Calculated properties

P out-diffusion at Si-terminated TaSi2(10-12), 1.0 P atoms/nm², from its most stable site up to 2.15 Å deep to that on the surface by BEEF-vdW on rescaled rev-vdW-DF2 geometries (remark: not checked against measurements; a host atom moved far off its site; metastable, as a structure with a displaced host atom lies over 1 eV lower) => overall ΔE‡ (no ZPE correction) 0.29 eV
reaction Ru(CH3)Cp(CO)2* → Ru(CH2)Cp(CO)2* + H* on Ru(0001) precovered with 6.3 CH3 per nm², 1.59 nm² cell by r2SCAN+rVV10//rev-vdW-DF2 (remark: the same calculation in rev-vdW-DF2 missed its lab check on clean surfaces' barriers; the barrier may be too high, as the path starts above the reactants' lowest state; the layer rearranges into a higher form than its reference, and a lower one may exist; the search may have missed a lower arrangement of the layer; any barrier to entering the layer is left out) => TS energy vs. gas-phase reactant -0.92 eV
O vacancy with added 2 F near the interface of SiO2 on Si0.5Ge0.5(001) strained to Si, 0.3 Å into the Si0.5Ge0.5 from interface 1 by r²SCAN (remark: one site in one model; not checked against measurements) => binding energy (positive if bound) relative to 2 separate atoms of interstitial F 8.4 Å into the Si0.5Ge0.5 (Fermi level at the VBM of Si0.5Ge0.5) 4.23 eV, binding energy (positive if bound) relative to 2 separate atoms of interstitial F 8.4 Å into the Si0.5Ge0.5 (Fermi level at mid-gap of Si0.5Ge0.5) 4.36 eV, binding energy (positive if bound) relative to 2 separate atoms of interstitial F 8.4 Å into the Si0.5Ge0.5 (Fermi level at the CBM of Si0.5Ge0.5) 3.94 eV
monoclinic HfO2, pair made of barium replacing hafnium and tungsten replacing hafnium, in its lowest form at each charge by r²SCAN (remark: the supercell may bias an open shell's anisotropy; not checked against measurements) => lowest principal value of the force dipole tensor at defect charge q = -2, Fermi level at the top of the valence band (positive when it dilates the crystal) 19.5 eV, middle principal elastic dipole moment at charge -2, Fermi level at VBM (sign convention: positive expands the crystal) 23.9 eV, highest elastic dipole principal value for the defect with charge -2, Fermi level at the top of the valence band (expansion positive) 35.6 eV
Co_3 on the (101) face of α-cristobalite SiO2, single silanol number 4.9 OH/nm², unreacted with the surface by r2SCAN+rVV10 (remark: this method missed its lab check; may include a change of the surface itself; rests on an intact structure that is metastable against reacting with the surface) => energy change on going from the flat-lying to the heaped or upright form -0.09 eV
amorphous multicomponent oxide with In, Ga and Zn cations in a mole ratio of 10:1:1, O atom (neighbours Ga at 1.89 Å (which has 4 O), In at 2.19 Å (5 O), In at 2.20 Å (5 O), In at 2.51 Å (6 O)), defect-free, quenched sample 5 by r2SCAN ΔSCF (remark: not checked against measurements; a learned potential made the glass) => O 1s core-level shift (CLS) from the mean O binding energy in the pristine film 0.29 eV
one Sr atom on free-standing monolayer 1H-TaS2 with one Ta vacancy, where it lands from below by rev-vdW-DF2 (remark: the same calculation in r2SCAN+rVV10 missed its lab check) => distance from the sheet's mid-plane 3.23 Å
GaN, pair made of calcium replacing gallium and tin replacing gallium, in its lowest form at each charge by DD-r2SCAN (remark: not checked against measurements) => defect relaxation volume for q = 0 17.1 Å^3, formation energy sensitivity to equibiaxial tensile strain in the (001) plane for the defect with charge 0, ∂E_form/∂ε -401 meV/%, strain sensitivity of the defect formation energy under [100] uniaxial tensile stress, signed minimum over orientations (q = 0) -137 meV/%, strain derivative of the defect formation energy for uniaxial stress along [100] (tensile strain positive), charge state 0, maximum over defect orientations -134 meV/%
bixbyite Y2O3, pair made of aluminum replacing yttrium and germanium replacing yttrium, charge +1, C1 symmetry, local vibrational mode: the only one found about its light atoms, mostly of atoms other than the defect's Al by HSE06 at r2SCAN's lattice (remark: its lab check passed, but had no case like this; may lie within the host's longitudinal optical band) => vibrational frequency in the harmonic approximation 638 1/cm
gaseous InHBr, name: bromohydridoindium by binary-encounter-Bethe (BEB) theory on G0W0 levels//ωB97X-D3(BJ) (remark: not checked against measurements) => total electron impact ionisation cross-section at 70 eV 9.47 Å², total electron impact ionisation cross-section at 100 eV 8.94 Å², total electron impact ionisation cross-section at 200 eV 6.96 Å², total electron impact ionisation cross-section at 500 eV 4.12 Å², total electron impact ionisation cross-section at 1000 eV 2.52 Å²
HfC (Fm-3m, No. 225), vacancy-assisted aluminum migration, on Hf's site, paired with a vacancy of Hf by PBEsol on r2SCAN geometries (remark: not checked against measurements) => solute–vacancy binding energy (positive = attractive) 1.26 eV
interstitial H in amorphous In-Ti oxide (In:Ti = 5:1) by HSE06 (remark: a learned potential made the glass; probably too shallow; leaves out levels buried in the valence band) => site-to-site standard deviation of the filled Kohn-Sham H level, q = -1 0.17 eV